Calculated properties

Crystal; System; Theory; Remark; Bond length averaged over the stretching bonds [angstrom]; Cartesian force constant of the bonded pair projected onto the bond axis [eV/Å²]; Weight of the assigned motion in the band [%]; H···O H-bond distance [angstrom]
α-cristobalite SiO2(101) with 4.9 single silanols per nm²; "band of the O-H stretch of weakly hydrogen-bonded OH bonded to Hf and Si (mixed with the O-H stretch of hydrogen-bonded OH bonded to Si; one mode per cell) at the reacting site after the step O-HfCl3* + HCOOH → O-HfCl2(O2CH)* + HCl (earlier: HfCl4 binds at O-H and loses Cl as HCl), 1.6 nm² cell"; r2SCAN+rVV10; the product may have lower forms; 0.974; 44.6; 59; 2.34